- bixbyite In2O3 (space group Ia-3, no. 206), iron incorporated on the indium sublattice (Fe_In), charge +2, spin 3/2, on the In site with 6 O at a mean 2.18 Å, about S6 symmetry, nucleus: In with 6 O at 2.13 to 2.23 Å, 6.35 Å from the atom with the most spin, mean of 6 alike: r2SCAN on HSE06 geometries (remark: the isotropic part lacks core polarization) isotropic part of the ¹¹⁵In hyperfine interaction 0.34 MHz, anisotropic ¹¹⁵In hyperfine interaction constant b (A∥ = a + 2b) 0.07 MHz
- Mo(110) bearing 3.6 terrace F per nm², etch step *MoF2 + *F → MoF3(g) (the Mo is an adatom, and takes F from the terrace), 1.12 nm^2 surface supercell: RPBE//r2SCAN+rVV10 (remark: not checked against measurements; the open-shell product is less sure) largest cumulative energy rise from any state to a later one on the reaction and desorption pathway 3.38 eV
- oxygen vacancy (V_O) in the vicinity of the HfO2/Si(001) interface, 4.2 Å deep in a-HfO2 on the lower Si(001) face, interface 2, 3 Hf neighbours: HSE06 hybrid DFT (remark: one site in one model; one charge is only metastable; the defect moves or rebonds away from this site; not converged with the cell's size; a lower structure may be missing; this method missed its lab check) Fermi energy relative to the Si VBM at which charge states +2 and +1 are equally stable 2.25 eV, E_CBM(Si) − ε(+2/+1) -1.12 eV, (+2/+1) charge transition level above the VBM of amorphous HfO2 4.98 eV, E_CBM(a-HfO2) − ε(+2/+1) 0.58 eV, Fermi energy relative to the Si VBM at which charge states +2 and 0 are equally stable 1.60 eV, E_CBM(Si) − ε(+2/0) -0.47 eV
- layered Ruddlesden-Popper perovskite Sr3Hf2O7, (001) thin film, -2% in-plane biaxial strain, C2/c, ideal Ruddlesden-Popper setting with a ≤ b: DFT (PBEsol) (remark: not checked against measurements) unit-cell edge length a 3.999 Å, lattice parameter b 3.999 Å, lattice parameter c 21.262 Å, V/f.u. 169.97 Å3, mean interoctahedral B–X–B bond angle 156.9 °, maximum deviation of the cell angles from 90° 0.3 °
- Ge(100)-(2×1), with one H on each dimer atom, etch step (*Ge)2(*GeH)GeH + H2O(g) → (*Ge)2(*GeH)Ge(OH) + H2(g) (H2O replacing H), 1.28 nm² cell: transition-state theory on RPBE//r2SCAN+rVV10 (remark: r2SCAN+rVV10 missed its lab check on barriers) base-10 logarithm of the reaction rate in s⁻¹ per unoccupied site, starting from the gaseous reactant at 1 Torr and 25 °C -27.1, base-10 logarithm of the reaction rate in s⁻¹ per unoccupied site, starting from the gaseous reactant at 1 Torr and 250 °C -14.2, base-10 logarithm of the reaction rate in s⁻¹ per unoccupied site, starting from the gaseous reactant at 1 Torr and 600 °C -7.2
- amorphous In-Ga-Zn oxide (In:Ga:Zn = 4:1:1), O atom (neighbours Ga at 1.90 Å (which has 5 O), In at 2.12 Å (5 O), In at 2.17 Å (5 O), In at 2.35 Å (5 O); 3.16 Å from the defect) at an O vacancy (charge +2; the missing O was bonded to 2 In and 2 Zn; nearest metals In at 2.0 Å, Zn at 2.4 Å, In at 2.7 Å, Zn at 2.8 Å and In at 3.4 Å): r2SCAN meta-GGA (remark: not checked against measurements; a learned potential made the glass; includes a lasting rearrangement of the glass; without the cell's charged background, about 0.2 eV higher per unit of positive charge; with the core hole its sign may differ) initial-state O 1s binding energy relative to the average for oxygen in the defect-free film 0.76 eV, initial-state ΔBE(O 1s) vs. the same atom without the defect 0.78 eV
- detachment of the C(CH2CH2)CHCHCHCHCH ring from Ru(cyclo[C(CH2CH2)CHCHCHCHCH])* on Ru(10-15), with both the ring and Ru remaining adsorbed: r2SCAN+rVV10//rev-vdW-DF2 (remark: this method puts whole depositions too far uphill) reaction energy at infinite separation of the adsorbed species 0.24 eV
- scission of SiH2F* into SiHF* and H* on the (011) face of IrSi terminated by Si (axes b < a < c): harmonic transition-state theory on r2SCAN+rVV10//rev-vdW-DF2 (remark: the same calculation in rev-vdW-DF2 missed its lab check on barriers; no saddle, as the path falls straight to the products) base-10 logarithm of the forward reaction rate constant in s⁻¹ at 200 °C 8.8, base-10 logarithm of the forward reaction rate constant in s⁻¹ at 300 °C 9.4, base-10 logarithm of the forward reaction rate constant in s⁻¹ at 400 °C 9.8, base-10 logarithm of the per-site reverse rate constant in s⁻¹ at 300 °C and unit coverages 5.7